* cubic Fr2NaTlCl6 (francium sodium thallium chloride) [Fm-3m], Li replacing Na, 1 out of 4: HSE06 hybrid DFT (remark: doubtful) theoretical largest energy gap near the Fermi level 3.116 eV
* orthorhombic MgNiSi (magnesium nickel silicide) [Pnma], (010) face, thickness t = 5.9 Å: TM work function Φ 4.27 eV
* Cs2RbCrF6 [Fm-3m]: LDA+U maximum site-projected spin moment 2.857 μB
* tetragonal intermetallic Ti3RuPd4 (110) surface [P4/mmm], thickness t = 4.5 Å: GGA-PBEsol DOS within ~0.2 eV of E_F 0.815 states/eV per atom
* orthorhombic ordered In0.25Al0.75N [Amm2], neutral Al self-interstitial, 32-atom supercell: GGA-PBEsol theoretical largest energy gap near the Fermi level 1.362 eV, theoretical E_gap (HOMO-LUMO) 0.000 eV
* tetragonal Sr2IrAuC (strontium iridium gold carbide) [P4/mmm], P replacing C, 1 out of 6: HSE06 hybrid DFT DOS within ~0.4 eV of E_F 0.295 states/eV per atom
* Pd3Au4Cu [C2/m]: EAM (force field) (remark: without LO-TO splitting) highest optical phonon frequency at Γ 172 cm⁻¹
* PdAgZn2 [Fm-3m]: MACE-MPA-0 (machine-learned potential) formation energy -0.30 eV atom⁻¹